Simulation summary

Task: estimate the MS2 result for MnCd₂I₆ [P3̄1m].
Answer: largest on-site spin moment 4.479 Bohr magnetons

Q: What does r2SCAN+rVV10 give for MnCu₂SiSe₄ [I4̄2m] (-0.8% biaxial strain in the (001) plane)?
A: The largest on-site spin moment is 4.389 Bohr magnetons, the strain energy Es is 0.707 meV/atom and the avg. in-plane stress (+ = tension) is -0.659 GPa.

Q: What does HSE06 give for Ga₂FeSe₄ [I4̄2m]?
A: The largest on-site spin moment is 3.573 Bohr magnetons.

Q: What does r2SCANh give for GdSiO [C2/m]?
A: The largest on-site spin moment is 6.937 Bohr magnetons.

Q: What does HSE06 give for CaMnBrCl5 [P1]?
A: The largest on-site spin moment is 3.360 Bohr magnetons.

Q: What does AM05 give for MnLiBr₄ [I4̄]?
A: The largest on-site spin moment is 3.751 Bohr magnetons.

Q: What does HSE06 give for ZnMnHg₂S₂Se₂ [P1] (+1.5% biaxial strain in the (001) plane)?
A: The largest on-site spin moment is 4.472 Bohr magnetons.

Task: estimate the rVV10+U+SOC result for ilmenite nickel titanium oxide (remark: not the ground state).
Answer: largest on-site spin moment 1.765 Bohr magnetons and maximum on-site orbital magnetic moment (absolute value) 0.144 Bohr magnetons
Experiment gives NiTiO3 (R-3) an ordered moment of 2.3 μB (for Ni, neutron diffraction).